Te (space group P21) by MACE-MPA-0+D3(BJ) (machine-learned potential) (remark: doubtful) -> energy relative to the P41 structure 77.85 meV/atom